Computed values

TaW2Mo, (010) film, about 11 Å thick (on the ordered crystal's own axes), with Ru for the outermost Mo | DFT (LDA) | E_vac − EF: 4.9 eV
BaCaZnSb2 [Cmc21, no. 36], neutral missing Zn atom, 30-atom host supercell | DFT-r2SCAN | average outward movement of the atoms coordinating the defect site: 0.085 Å | displacement d_max of the most displaced host atom: 0.251 Å
Rb2GeClBr3(100) surface [Immm, no. 71], film thickness 5.2 Å | DFT-HSE06 | theoretical band-gap energy: 2.8 eV
ζ-Ti4N3(11-20) surface, film thickness 7.4 Å | optPBE-vdW | E_vac − EF: 3.3 eV
cadmium monoxide (CdO), film, in (10-10) orientation,, about 13 Å thick, with sulfur in place of the outermost oxygen | DFT-HSE06 | theoretical band-gap energy: 0.3 eV
AgCuCdSiTe4 [I-4, no. 82] | r2SCAN+rVV10 | enthalpy of formation: -0.2 eV/atom
stannite Cu2HgSnS4, As at the Hg position, sublattice concentration 1/4 | DFT (LDA) (remark: doubtful) | net spin magnetization integrated over the cell: 0.001 μB | largest single-site spin moment (m_max): 0.000 μB
ScNiP [Pnma], (100) surface, 12.5 Å film | DFT-PBEsol | D(E) averaged from about 0.2 eV below to about 0.2 eV above EF: 0.485 states/eV per atom
Ga2V2O7 [C2/m, no. 12] | SevenNet-0 (machine-learned potential) | mean atomic volume: 12 A^3/atom
L12 TiPt3 | vdW-DF3-opt2 | D(E) averaged from about 0.4 eV below to about 0.4 eV above EF: 0.792 states/eV per atom
Sc4Ge2Sb [I-42d], Bi substituting for Sb, 1 in 4 | DFT-HSE06 | D(E) averaged from about 0.4 eV below to about 0.4 eV above EF: 0.644 states/eV per atom
Sc3Rh2PdGa3(10-10) surface [P-62m, no. 189], film thickness 18.6 Å | optB88-vdW (remark: doubtful) | D(E) averaged from about 0.2 eV below to about 0.2 eV above EF: 0.690 states/eV per atom
Sc6RuGa2(10-10) surface [P-62m, no. 189], film thickness 19.8 Å | DFT-HSE06 | E_vac − EF: 3.2 eV
HfZrS2Se2, Te at the S position (next to 2 Hf and 1 Zr) in a sheet, sublattice concentration 1/12 | PET-MAD-S 1.6 (machine-learned potential) | substitutional energy: 1.2 eV
MoAlSb(100) surface [I4mm, no. 107], film thickness 5.2 Å | DFT-PBEsol | D(E) averaged from about 0.2 eV below to about 0.2 eV above EF: 0.893 states/eV per atom
MgCu5Ga2 [P4/mmm, no. 123], neutral Cu-on-Ga antisite defect (8-fold site), 32-atom supercell, elemental reference states | MACE-MPA-0 (machine-learned potential) | formation enthalpy: 0.4 eV